First-principles data

At the r2SCAN level, Ge4 Ir3 Ni1 in Pm, #6 shows a density of states within about 0.2 eV of the Fermi level of 0.334 states/eV per atom.
According to PBEsol, Nb4Ga2BC in P312 has a volume of 14.5 Å³/atom.
At the mBEEF level, Ge2 Ni2 U1 in I4/mmm, #139 shows a net magnetic moment of 0.00 μB/atom.
According to LDA, MoTi2C in Cmcm has a density of states within about 0.2 eV of the Fermi level of 0.702 states/eV per atom.
At the r2SCAN level, Ba1 In2 O6 Sn1 in R-3, #148 (lattice fixed to that of SrIn2SnO6) (remark: doubtful) shows a hole mass (harmonic mean over directions) of 1.950 m_e.
According to PBEsol, B1 In2 N6 Sc3 in Pm, #6 has a calculated smallest direct gap of 1.258 eV.
According to r2SCAN+D3(BJ), GaAlPSb in P3m1 (+2.25% shear strain between [0001] and [11-20]) has an energy relative to the unstrained cell of 1.135 meV/atom and a shear stress of 0.683 GPa.
According to PET-MAD-S 1.6+D3(BJ) (machine-learned potential), Cd3 S1 Se4 Zn2 in Imm2, #44 has a shear modulus (Hill average) of 19.47 GPa, a Young's modulus (Hill average) of 52.46 GPa, a Poisson's ratio (Hill average) of 0.347, a longitudinal speed of sound in a polycrystal of 3.926 km/s, a transverse speed of sound in a polycrystal of 1.900 km/s and an elastic Debye temperature of 217.1 K.
According to PBEsol, KLiNb2S6 in R3 has a mean electron effective mass of 1.10 m_e.
At the HSE06 level, Al7 As6 Ga1 P2 in Pm, #6 (remark: doubtful: it includes the strain energy of another functional's geometry) shows a formation energy of -0.63 eV/atom.
At the PBEsol level, C4 Hf2 Nb1 W1 in C2/m, #12 shows a volume of 11.3 Å³/atom.
At the r2SCAN level, Li2 Mg1 Si1 Te4 in I-42m, #121 shows a volume of 30.3 Å³/atom.